double perovskite AlCa₂O₆Ta
functional: DFT (r2SCAN)
isotopically pure average lattice thermal conductivity at 300 K (r2SCAN, BTE): 6.48 W/(m·K)
fractional four-phonon contribution to the inverse lifetime of heat-carrying phonons at 300 K from Boltzmann transport theory at the r2SCAN level: 6 %

ClOPtS₂Tm (P-3m1), temperature: 300
functional: r2SCAN+rVV10
isotopically pure average lattice thermal conductivity at 300 K (r2SCAN, BTE): 43.17 W/(m·K)
fractional four-phonon contribution to the inverse lifetime of heat-carrying phonons at 300 K from Boltzmann transport theory at the r2SCAN level: 4 %
phonon mean free path at 50% cumulative lattice thermal conductivity at 300 K (BTE, r2SCAN): 152.7 nm

LiBaF3 (Pm-3m)
functional: DFT (r2SCAN)
isotopically pure average lattice thermal conductivity at 300 K (r2SCAN, BTE): 3.24 W/(m·K)
fractional four-phonon contribution to the inverse lifetime of heat-carrying phonons at 300 K from Boltzmann transport theory at the r2SCAN level: 11 %

InNbO₄ (P2/c)
functional: DFT (r2SCAN)
isotopically pure average lattice thermal conductivity at 300 K (r2SCAN, BTE): 9.78 W/(m·K)
fractional four-phonon contribution to the inverse lifetime of heat-carrying phonons at 300 K from Boltzmann transport theory at the r2SCAN level: 4 %